{"formula": "K2BrCl", "sg": "P4/mmm", "xc": "r2SCAN+D3(BJ)", "remark": "doubtful: it includes the strain energy of another functional's geometry", "energy of mixing ΔE_mix (reference states: KCl and KBr, both in space group Fm3̄m) [meV/atom]": 10.34}